DFT results

- interstitial O near the interface of amorphous SiO2 on amorphous InGaZnO4 (model 2), 5.1 Å into the amorphous SiO2 from interface 1, bonded to 2 Si at charge 0: TASK (remark: one site in one model; shallow levels aren't counted; the defect moves or rebonds away from this site) most stable charge state over the full EF range of the a-InGaZnO₄ bandgap 0.00 e